Calculated properties

[r²SCAN] Ga2InN3 [P3m1], Mg_In (site 1 of 2), on 1 of 6 sublattice sites: ΔE_sub = -0.53 eV